Calculated properties

aluminum-doped 4H-SiC with a doping concentration of 10^18.3 cm⁻³, grown at 1500 °C, an anion share of 0.6 and a hydrogen pressure of 10^−1 bar
functional: r2SCAN
remark: hydrogen from H2 or its compound with the anion, whichever gives it the lower chemical potential
log10 of the p-type carrier density in 1/cm³: 17.67
solute supersaturation Δμ: -1.02 eV